Calculated properties

r²SCAN run on MgIr2O6 (Cmmm) finished: lattice constant a = 6.360 Å, lattice constant b = 6.468 Å, lattice constant c = 9.390 Å, density = 8.679 g/cm³, mean distance to the nearest neighbour = 1.944 Å
PBEsol run on KYbBr₃ (Pm-3m, cubic), +1.5% equibiaxial strain in (111) finished: mean electron effective mass = 0.36 electron masses
MACE-MPA-0 (machine-learned potential) run on Ca3InNSb2 (Immm) (remark: without LO-TO splitting) finished: highest zone-center phonon frequency = 382 cm⁻¹
PBEsol run on Co₂Cu₂Ni (P-1, triclinic), P-1 ordering, 61% unlike pairs finished: volume = 10.8 Å³ per atom